Calculated properties

Cu$_{3}$LaS$_{3}$(0001) slab (R$\bar{3}$) by r²SCAN → surface formation energy 0.5 J m⁻²
AlN$_{3}$SiSr (P2$_{1}$) by r²SCAN → formation enthalpy -1.5 eV/atom
Sr2GaTaO6 (I4/m) by PBE0 → calculated smallest direct gap 6.51 eV, volumetric mass density 7.09 g cm⁻³, signed distance to the hull of all other phases (positive above) -17 meV atom⁻¹
AgTe$_{5}$ (P$\bar{1}$), no spin by r2SCAN+rVV10 → formation enthalpy 0.0 eV/atom
CaSb$_{2}$Sn$_{2}$(011) slab (Cmcm) by r2SCAN+rVV10 → work function 4.3 eV
BaPd5P3 (Cmcm), (131) surface by r²SCAN → surface formation energy 0.9 J m⁻²
CuK$_{2}$Se$_{4}$Ta (Fddd) by r2SCAN+rVV10 → lowest optical phonon frequency ω$_{opt}$(Γ) 21 cm⁻¹, top of the phonon spectrum at Γ with the LO–TO correction applied 298 cm⁻¹, polar coupling factor 1/ε(∞) − 1/ε(0) 0.0818
scheelite-type EuMoO$_{4}$ by r²SCAN → maximum local magnetic moment 6.57 μB, saturation magnetisation μ_0M_s 0.98 T, min(E$_{non}$-FM) − E$_{FM}$ 13 meV per magnetic atom
MgIn2O4 (Imma) by HSE06 → calculated band gap 3.0 eV
orthorhombic CaHfO$_{3}$ by r2SCANh → magnetization M 0.0 Bohr magnetons per atom
Fe3Zn10 (Fmm2) by r2SCAN+DMFT at 600 K with a fixed double counting, paramagnetic, with an assumed rate for phonons → electrical resistivity at 600 K from dynamical mean-field theory 193 μΩ cm
B$_{2}$Mo$_{2}$Ta(221) slab (P4/mbm) by r²SCAN → surface formation energy 3.0 J m⁻²